Hf4AuGeN2(11-20) surface (P-6m2, hexagonal), slab thickness = 8.0 Å
functional: HSE06
theoretical band gap: 0.00 eV

BaSrBiAt (R3m, rhombohedral), neutral point defect Ba_{Sr}, vs. pure elements, 28 atoms/cell
functional: BEEF-vdW
remark: doubtful: it includes the strain energy of another functional's geometry
defect formation energy: -0.13 eV

sodium perrhenate(001) surface (I41/a, tetragonal), slab thickness = 8.7 Å
functional: r²SCAN
electron affinity: 4.57 eV

MgCd2HgS4 (I-42m, tetragonal), point defect As_{S}, 1/16 substitution
functional: PBEsol0
remark: doubtful
net spin moment of the cell: 1 μB
largest spin moment on one atom: 0.368 μB

Fe2Co3, thin film exposing the (0001) face, roughly 8 Å in thickness, a {111} face of the cubic parent, outermost cobalt substituted with nickel
functional: N12
work function: 4.10 eV

TiCo2NiSi2 (Pmn21, orthorhombic), neutral point defect V_{Co} (4-fold site), supercell size: 24 atoms
functional: r²SCAN
density of states within about 0.4 eV of the Fermi level: 0.664 states/eV per atom

Sn5C3Ge2 (P3m1), neutral Sn vacancy (site 1 of 5), 30-atom cell, from the pure elements
functional: GGA-PBEsol
defect formation energy: 3.68 eV

MnGa2SbO8 (Cmmm, orthorhombic)
functional: BEEF-vdW
density of states within about 0.4 eV of the Fermi level: 0.289 states/eV per atom
spin polarisation near the Fermi level: 68.88 %
largest spin moment on one atom: 2.334 μB

body-centered cubic gold, point defect Y_{Au}, 1/32 substitution
functional: HSE06
remark: doubtful
substitution energy: -2.71 eV

Pb3Sn2Se5(100) surface (Immm, orthorhombic), slab thickness = 8.5 Å
functional: r2SCAN+rVV10
ionization energy: 4.61 eV

NiAl6 (R-3, rhombohedral)
functional: PBEsol+DMFT
largest lasting moment of a d shell in the paramagnet: 0.044 μB
largest instantaneous moment of a d shell: 0.994 μB
mass enhancement of the quasiparticles: 1.076

Cd6Zn4Se2Te5S3 (Pm, monoclinic)
functional: Stillinger-Weber (force field)
shear modulus (Hill average): 27.28 GPa
Young's modulus (Hill average): 71.00 GPa
highest zone-centre vibration of the computed cell: 407.3 cm⁻¹
energy of mixing from Cd3Zn2SeTe4 and Cd3Zn2SeS4 in the R3m structure: 28.91 meV/atom
Poisson's ratio (Hill average): 0.301
longitudinal speed of sound in a polycrystal: 4.165 km/s

Y2PtTe (R3m, rhombohedral)
functional: GGA-PBEsol
lowest optical phonon at the zone centre (negative if imaginary): 88.97 cm⁻¹

Zr2MoRh (Fm-3m), neutral Zr-on-Rh antisite, 32-atom cell, from the pure elements
functional: MACE-MPA-0 (machine-learned potential)
defect formation energy: 2.36 eV

IrRh2CoAl4 (R-3m), (10-10) surface, 3.6 Å film
functional: r²SCAN
surface energy: 2.41 J/m2

CdZn4S2Se3(100) surface (Imm2, orthorhombic), slab thickness = 7.9 Å
functional: HSE06
theoretical smallest direct gap: 2.850 eV